DFT results

Si_Ga near the interface of the Si3N4-capped polar faces of GaN, distance from interface 1 5.9 Å, within GaN, (0001) Ga-face in contact with Si3N4
functional: HISS
remark: one site in one model; shallow levels aren't counted
stable charge across the gap of GaN: 1 e